Computed values

Crystal	Symmetry	Case	Method	Result
beta-Ga2O3	C2/m	Ca on Ga's site next to Sn on Ga's site, charge +1, spin 1/2, on the Ga site with 6 O at a mean 2.00 Å and the Ga site with 6 O at a mean 2.00 Å, about C1 symmetry, nucleus: Ga with 4 O at 1.81 to 1.90 Å, 1.9 Å from the atom with the most spin	PBEsol on HSE06 geometries	e²qQ/h for ⁶⁹Ga 27.8 MHz; Voronoi spin population of the atom -0.003 electrons
wurtzite gallium nitride	-	point defect K_Ga, charge -1, spin 1/2, about Cs symmetry, nucleus: Ga with 4 N at 1.94 to 1.98 Å, 4.95 Å from the atom with the most spin	DFT-HSE06	e²qQ/h for ⁶⁹Ga 4.57 MHz; asymmetry of the EFG tensor 0.41; Voronoi spin population of the atom 0.000 electrons